Calculated properties

Ga3Ir2NiZr2Hf (Amm2, #38) / DFT-r2SCAN / L* (CIELAB colour): 76 / CIELAB a*: 4 / b* (CIELAB color): -2 / C* value in CIELAB color space: 4
BaZnSb2 (Pnma) / r2SCAN+rVV10 / L* (CIELAB colour): 69 / CIELAB a*: 5 / b* (CIELAB color): -7 / C* value in CIELAB color space: 9